Simulation summary

| Formula | Case | Theory | Remark | IR band intensity per simulation cell (electric field along the surface normal) [km/mol] |
|---|---|---|---|---|
| α-cristobalite SiO2(101) with 4.9 single silanols per nm² | band of the Si-O stretch of OH bonded to Hf and Si (one mode per cell) at the reacting site before the step Hf-O-H* + SiMe3(NMe2) → Hf-O-SiMe3* + HNMe2 (earlier: HfCl4 binds at O-H and loses Cl as HCl, then H2O replaces the grafted group's Cl with OH, releasing HCl (three times)), 1.6 nm² cell | r²SCAN+rVV10 | not checked against measurements | 31 |